Simulation summary

- h-BN in P63/mmc, O on N's site next to a vacancy of B, at the measured lattice, charge -1, C2v symmetry, atom: the defect's O, with 2 B as neighbours: r2SCAN largest principal self-force constant with all other atoms frozen 57.1 eV/Å², middle eigenvalue of the on-site force-constant matrix with all other atoms held fixed 28.0 eV/Å², lowest eigenvalue of the single-atom Hessian (all other atoms frozen) 4.36 eV/Å²
- wurtzite GaN, Be-Mn pair (Be$_\text{i}$–Mn$_\text{Ga}$), charge +1, Cs symmetry, atom: the defect's Be, with 3 N, 3 Ga and 1 Mn as neighbours: r2SCAN largest principal self-force constant with all other atoms frozen 19.4 eV/Å², middle eigenvalue of the on-site force-constant matrix with all other atoms held fixed 15.2 eV/Å², lowest eigenvalue of the single-atom Hessian (all other atoms frozen) 7.78 eV/Å²
- 4H-SiC in P63mc, interstitial C next to interstitial O, 4H polytype, charge -1, Cs symmetry, atom: the defect's C, with 1 C, 1 O and 2 Si as neighbours: r2SCAN largest principal self-force constant with all other atoms frozen 44.4 eV/Å², middle eigenvalue of the on-site force-constant matrix with all other atoms held fixed 32.6 eV/Å², lowest eigenvalue of the single-atom Hessian (all other atoms frozen) 29.4 eV/Å²